Computed values

Crystal	Symmetry	Case	Theory	Remark	Formation enthalpy [eV]
HfMo2	Fd-3m	neutral Hf vacancy, 24-atom cell, Hf-rich	PBEsol	-	5.82
hexagonal Ge3 N8 Si3	P-6	neutral Si_{i} defect, 28 atoms per supercell, pure elements as reference	PBEsol	-	2.43
orthorhombic Au5 Mg1 Pd2	Pbam	neutral V_{Pd} defect, 32 atoms per supercell, pure elements as reference	PBEsol	-	1.30
hexagonal Ga2 Sr1 Zn3	P6/mmm	neutral V_{Sr} defect, 36 atoms per supercell, pure elements as reference	vdW-DF3-opt1	doubtful: it includes the strain energy of another functional's geometry	2.36
La2Ni4AgSi3	P-4m2	neutral Ni-on-La antisite, 30-atom cell, from the pure elements	HSE06	doubtful: it includes the strain energy of another functional's geometry	3.35
MgTi2Pd9	P4/mmm	neutral Pd vacancy (site 3 of 4), 48-atom cell, from the pure elements	rev-vdW-DF2	doubtful: it includes the strain energy of another functional's geometry	1.86
ScZrSi	P4/nmm	neutral Si vacancy, 24-atom cell, from the pure elements	vdW-DF-cx	doubtful: it includes the strain energy of another functional's geometry	3.33
monoclinic Au2 Bi4 Rh1	C2/m	neutral V_{Bi} defect (site 1 of 3), 28 atoms per supercell, pure elements as reference	MS-PBEl	doubtful: it includes the strain energy of another functional's geometry	1.72
monoclinic Al2 In1 N7 Sc4	Cm	neutral In_{Al} defect (site 2 of 2), 42 atoms per supercell, pure elements as reference	r²SCAN+rVV10	-	2.98
cubic Al4 Hf1 Ta1	F-43m	neutral Al_{Hf} defect, 48 atoms per supercell, pure elements as reference	HSE06	doubtful: it includes the strain energy of another functional's geometry	1.75
tetragonal Au2 Mg1 Y1	P4/mmm	neutral V_{Y} defect, 32 atoms per supercell, pure elements as reference	PBEsol	-	2.10
tetragonal B2 Ga1 In1 N4	I-42m	neutral Ga_{In} defect, 72 atoms per supercell, pure elements as reference	PBEsol	-	-2.28
Nb3VRu4	P4/mmm	neutral Nb vacancy (12-fold site), 32-atom cell, from the pure elements	HSE06	doubtful: it includes the strain energy of another functional's geometry	2.46
triclinic As4 Hf1 Pd4 Zr2	P1	neutral V_{Pd} defect (site 1 of 4), 33 atoms per supercell, pure elements as reference	MACE-MPA-0 (machine-learned potential)	-	1.05
tetragonal B2 Ba1 Ir1 Rh1	I-4m2	neutral H_{i} defect, 25 atoms per supercell, pure elements as reference	r²SCAN-L	doubtful: it includes the strain energy of another functional's geometry	-0.61
orthorhombic Pt1 Rh1 Y1	Imma	neutral Pt_{Y} defect, 36 atoms per supercell, pure elements as reference	PET-OMat-S (machine-learned potential)	-	1.56